{"compound": "a-HfO₂-coated WSe₂ monolayer", "system": "Hf atom (bonded to 7 O at 1.78 to 2.57 Å; 1.8 Å from the defect's centre; 2.4 Å into the amorphous HfO2 from the interface) at an O dangling bond (backed by one Hf) (charge -1; 1.0 Å into the amorphous HfO2 from the interface) in a stack", "method": "HSE06 on HSE06+D3(BJ) geometries", "remark": "one small model of the interface", "intrinsic-atomic-orbital (IAO) charge of Hf (ground state) [e]": 1.44}